According to r²SCAN+rVV10, the band of the O-H stretch of OH bonded to Si (one mode per cell) at the reacting site after the step In-O-H* + HfCl4 → In-O-HfCl3* + HCl (earlier: InMe3 binds at O-H and loses Me as CH4, then H2O replaces the grafted group's Me with OH, releasing CH4 (twice)) on hydroxylated (101) face of α-cristobalite SiO2 with 4.9 OH nm⁻² present as single silanols (1.6 nm² cell) (remark: such values missed their lab check in r2SCAN+rVV10; the product may have lower forms) has a harmonic vibrational wavenumber ν̃ of 3831 1/cm, a band position with Morse anharmonic correction of 3646 1/cm and a harmonic vibrational frequency upon H-to-D isotopic substitution of 2790 1/cm.